Ti3Mo [No. 71], on the lattice of V3Mo by r2SCAN => mean density of states in a window of roughly ±0.2 eV centred on EF 1.179 states/eV per atom, Fermi velocity averaged over the Fermi surface 3.354 10⁵ m/s, unscreened plasma energy averaged over polarisation directions 5.884 eV, bulk resistivity × MFP, directional mean 5.917 10⁻¹⁶ Ω m²
MgInGaTe4 [No. 82] by TASK => harmonic mean of the directional hole effective masses 0.325 m_0